Calculated properties

Within DFT (r2SCAN), Mg2IrGa in P63/mmc is found to have a bulk modulus of 104 GPa.
Measurements on MnAl2O4 (Fd-3m) find a density of 4.03 g/cm³ (galaxite). manganese(II) aluminate spinel was studied in r2SCAN+U+rVV10, where its density equals 4.18 g/cm³ and its energy above competing phases equals -27 meV/atom.
Within DFT (r2SCAN), the (100) surface of Fe2MnAl in I4/mmm is found to have a work function of 4.2 eV.
Nd₇Ni₆In₂Sn in Amm2 was studied in DFT (r2SCAN) (remark: 4f levels left out), where its calculated band gap equals 0.0 eV.
Within DFT (r2SCAN), Fe₄GaBi in P6̄2m is found to have a mean surface energy of the equilibrium shape of 1.02 J/m², a share of the equilibrium shape on its main form of face of 62 %, a flatness of the equilibrium shape of 1, an elongation of the equilibrium shape of 1.55, a sphericity of the equilibrium shape of 0.91 and a formation energy of a 5 nm particle of 0.262 eV per atom.
A (111̄)-oriented surface of MgAl₂TeSe₃ in Cm (against: water) was studied in band alignment (HSE06, as a correction to r2SCAN+rVV10) (remark: about 0.9 eV more on a face of like energy), where its margin for making hydrogen at pH 7 by HSE06 equals 0.09 eV.
Within r2SCAN+rVV10, the (101) surface of AgCoSbTe3 in P21 (no spin) is found to have a work function of 4.5 eV.
A (110)-oriented surface of Cu₈HfTa₇O₂₄ in P2 was studied in DFT (r2SCAN), where its surface energy equals 0.7 J/m².
Within DFT (r2SCAN), KAlTaO₃F₃ in Ima2 is found to have a magnetic moment of 0.0 μB per atom.
BaTh4(AsO4)6 in C2 was studied in DFT (r2SCAN), where its density equals 6.01 g/cm³, its energy above competing phases equals -20 meV/atom and its cohesive energy equals 5.68 eV/atom.
Within DFT (r2SCAN), Mg₈Ge₃SiO₁₆ in P4̄m2 is found to have a volume of 10 Å³ per atom.
Rh2Se3 in Pbcn was studied in r2SCAN+rVV10, where its density equals 8.11 g/cm³, its energy above competing phases equals -17 meV/atom, its cohesive energy equals 4.47 eV/atom and its states at Fermi level equals 0.06 per eV per atom.
Within DFT (r2SCAN), PbGd₁₅O₂₄ in P1̄ (remark: the magnetic order is undecided) is found to have a magnetic moment of 0.0 μB per atom.
Within r2SCAN+U, Cs16Li16Co7BO32 in P1 is found to have a formation energy of -1.7 eV per atom.
Within DFT (r2SCAN), HfFe₈Si₄ in Immm is found to have a calculated band gap of 0.0 eV.
Within DFT (r2SCAN), a neutral vacancy on the copper sublattice in CuGaSi₂As₄ in I4̄2m (Cu-rich growth conditions) is found to have a formation energy of 0.6 eV.
SrSi₄O₉ in P6̄c2 was studied in DFT (r2SCAN), where its volume equals 12 Å³ per atom.
HfZr₃CN₃ in Pm3̄m was studied in DFT (r2SCAN), where its magnetic moment equals 0.0 μB per atom.
TaSiSe in P4/nmm was studied in r2SCAN+rVV10, where its density equals 8.65 g/cm³, its energy above competing phases equals 70 meV/atom, its cohesive energy equals 5.93 eV/atom and its states at Fermi level equals 0.36 per eV per atom.
Mn₃Fe₂Ge₂Si in Cmcm was studied in DFT (r2SCAN), where its magnetic moment equals 1.8 μB per atom.
Hydrogen in an interstitial position in Ga₅Al₆SbAs₁₀ in Imm2 was studied in r2SCAN, against HSE06's band edges, where its defect's donor level, below the conduction-band bottom equals 1.07 eV, its defect's acceptor level, above the valence-band top equals 0.23 eV, its defect's deepest level, from the nearer band edge equals 0.23 eV and its formation energy of interstitial H⁺ at the valence-band top equals 1.74 eV.
Within DFT (r2SCAN), Co₉Ga₈Sn₂ in P4/mmm is found to have a bulk modulus of 158 GPa.
A (010)-oriented surface of Nb₃Rh₁₁Cu₄ in Cmmm was studied in DFT (r2SCAN), where its work function equals 4.7 eV.
Within hybrid DFT (HSE06), CuBe2GaTe4 in I-4 is found to have a formation energy of -0.4 eV per atom.
Mg2RuZn3 in R-3m was studied in DFT (r2SCAN), where its density equals 6.09 g/cm³, its energy above competing phases equals -78 meV/atom, its cohesive energy equals 2.59 eV/atom and its states at Fermi level equals 0.33 per eV per atom.
Mg₂₀PdZr₉O₄₀ in C2/m was studied in DFT (r2SCAN), where its calculated band gap equals 2.3 eV.
Within r2SCAN+U, Ni(VO)₂(PO₄)₂ in P2₁/c is found to have a magnetic moment of 0.0 μB per atom.
A (011)-oriented surface of Pb₂As₂O₇ (lead pyroarsenate) in Imma was studied in DFT (r2SCAN), where its surface energy equals 0.2 J/m².
Within DFT (r2SCAN), MnCoPtGe in F4̄3m is found to have a calculated band gap of 0.0 eV.
MgZn₃TeS₃ in P3m1 was studied in r2SCAN+rVV10, where its formation energy equals -1.0 eV per atom.
Mo2Te3Se in P3m1 was studied in hybrid DFT (HSE06), where its calculated least direct gap equals 1.14 eV and its calculated band gap with spin-orbit coupling equals 0.94 eV.
Within PBEsol, at the ground state's structure, RbGdO2 in R-3m is found to have an estimated depth of Ce³⁺'s 5d level below the conduction band of 0.23 eV.